hexagonal ordered Si0.5Sn0.5 in P6_3mc, +0.75% biaxial strain in the (0001) plane / LDA / average volume per atom: 26.2 A^3/atom
3C-SiC in F-43m, -2% uniaxial strain along [110] / PBE+D3 (remark: doubtful) / electron effective mass: 0.29 m₀ [expt.: unstrained SiC (zincblende, F-43m): electron mass 0.31 m_e]
tetragonal Ta2CuAl in P4/mmm / EAM (force field) (remark: doubtful: it relaxed to a cell whose proportions differ from the given one's by over 8%) / average volume per atom: 15.6 A^3/atom
cubic Ga4As3N in P-43m / PBEsol / computed bandgap: 0.00 eV